{"compound": "Ru₂LaB₂", "space_group": "Fddd", "system": "gap: HSE06, wavelength: 365, period: 100, width: 30, height: 150", "method": "r2SCAN, with independent particles", "n_film(365 nm)": 2.96, "365 nm k value of the film": 2.68}
{"compound": "Ir₃LaB₂", "space_group": "P6/mmm", "system": "gap: HSE06, wavelength: 365, period: 100, width: 30, height: 150", "method": "r2SCAN, with independent particles", "n_film(365 nm)": 3.14, "365 nm k value of the film": 2.61}